{"compound": "Dy2OS2", "space_group": "Pnma", "method": "r2SCAN", "electrons per atom (filled shells, Dy 5d)": 1.6, "band centre from the valence band top (filled shells, Dy 5d) [eV]": -3.21, "electrons per atom (filled shells, O 2p)": 4.9, "band centre from the valence band top (filled shells, O 2p) [eV]": -3.02, "electrons per atom (filled shells, S 3p)": 4.8, "band centre from the valence band top (filled shells, S 3p) [eV]": -1.74}
{"compound": "Sc2MgHf2", "space_group": "P-3m1", "method": "r2SCAN", "magnetic moment [μB per atom]": 0.0}